Simulation summary

formula	case	functional	remark	change in vacuum level on surface modification, aligned to the potential in the slab interior [eV]
initially clean Si(111)-(2×2) adatom–rest-atom surface after adsorption of 5.2 F atoms per nm²	in-plane supercell area: 1.53 nm2	rev-vdW-DF2//r2SCAN+rVV10	a rebuilt layer, which a real surface needn't reach; r2SCAN+rVV10 missed its lab check on level shifts	0.87
reorganized amorphous Ta$_{2}$O$_{5}$ surface with OH termination after HCl adsorption to a coverage of 6.3 nm⁻²	in-plane supercell area: 1.27 nm2	rev-vdW-DF2//r2SCAN+rVV10	a rebuilt layer, which a real surface needn't reach; one patch of a glass that a learned potential made; the starting surface has a lower form	1.36
initially bare rutile TiO2(110), after replacing 3.5 O per nm² by S	1.15 nm² cell	r2SCAN+rVV10	sensitive to the slab's thickness	0.39
initially bare MgO(100) after replacing 11.4 O per nm² with S	in-plane supercell area: 1.41 nm2	rev-vdW-DF2//r2SCAN+rVV10	a rebuilt layer, which a real surface needn't reach; the slab may be too thin	2.21
a rearranged form of fluorinated hexagonal La2O3(0001), with F, after replacing 3.3 O per nm² by 2 F each	1.20 nm² cell	RPBE//r2SCAN+rVV10	a rebuilt layer, which a real surface needn't reach; the slab may be too thin	0.34
hydroxylated (001)-oriented monoclinic ZrO$_{2}$ with 7.5 bridging OH nm⁻², plus 7.5 adsorbed HF nm⁻²	in-plane supercell area: 1.07 nm2	rev-vdW-DF2//r2SCAN+rVV10	a rebuilt layer, which a real surface needn't reach	-0.20
diamond(100)-(2×1), with one H on each dimer atom, after adsorbing 2.0 O per nm²	1.01 nm² cell	r2SCAN+rVV10	a rebuilt layer, which a real surface needn't reach; this method missed its lab check on level shifts	0.32
4H-SiC(000-1), with one H on each top C atom, after adsorbing 4.1 HF per nm²	0.98 nm² cell	r2SCAN+rVV10	a rebuilt layer, which a real surface needn't reach; on the hexagonally stacked one of this polytype's two terraces; this method missed its lab check on level shifts	1.28
GaN(10-10), with one OH on each top Ga and one H on each top N, after replacing 1.0 OH per nm² by F	0.99 nm² cell	r2SCAN+rVV10	-	0.22
clean GaAs(110) surface after uptake of 5.9 Br atoms/nm²	in-plane supercell area: 1.35 nm2	HSE06//r2SCAN+rVV10	a rebuilt layer, which a real surface needn't reach; r2SCAN+rVV10 missed its lab check on level shifts	1.20
Ge(100)-(2×1), with one H on each dimer atom, after adsorbing 1.6 HF per nm²	1.28 nm² cell	RPBE//r2SCAN+rVV10	a rebuilt layer, which a real surface needn't reach; r2SCAN+rVV10 missed its lab check on level shifts	0.33
β-Si3N4(0001) with 6.0 OH and 6.0 NH per nm², after adsorbing 0.7 HCl per nm²	1.50 nm² cell	rev-vdW-DF2//r2SCAN+rVV10	the starting surface has a lower form	0.40